Computed values

Formula  Case  Theory  Remark  Result
amorphous gallium-zinc oxide (2:1 Ga:Zn)  Ga atom (bonded to 4 O; 3.49 Å from the defect) at an O vacancy holding one H (charge -1; as H on metal; the missing O was bonded to 3 Ga; nearest metals Ga at 1.4 Å, Ga at 1.6 Å, Ga at 2.2 Å, Ga at 3.4 Å and Zn at 3.4 Å)  r²SCAN  not checked against measurements; a learned potential made the glass; metals trap two of the electrons, and in HSE06 such forms are almost never as stable as charge +1; without the cell's charged background, about 0.2 eV higher per unit of positive charge; with the core hole its sign may differ  ΔE<sub>B</sub>(Ga 1s, initial state) with respect to the pristine-film Ga average -0.10 eV; Ga 1s binding energy shift in the initial-state approximation, relative to the same atom without the defect -0.31 eV
Si  point defect Os<sub>i</sub>, charge +1, spin 1/2, about D2d symmetry, nucleus: Si with 4 Si at 2.33 to 2.39 Å and 1 Os at 2.46 Å, 2.46 Å from the atom with the most spin, mean of 4 alike  DD-PBE0 on HSE06 geometries  sensitive to the k-mesh  N↑ − N↓ in the atom's Voronoi cell 0.071 electrons
Ta(CH3)Cl adsorbed on Al-terminated Al3Ta(110)  -  r2SCAN+rVV10//rev-vdW-DF2  the same calculation in rev-vdW-DF2 missed its lab check  formation energy (reference phases: Ta(s), CH<sub>4</sub>(g), HCl(g), H<sub>2</sub>(g)) -0.25 eV
annealed fcc Cu(100) surface with 3.9 randomly deposited Cl atoms per nm²  averaged over 2 independent structures, in-plane cell area 102 Å²  LAK + Boltzmann transport  the same calculation in r2SCAN missed its lab check; the samples are probably one ordered structure  diffusivity of surface scattering, 1 - p (0 if perfectly specular) 0.543; excess resistivity × film thickness per surface, thick-film limit 6.19 μΩ cm nm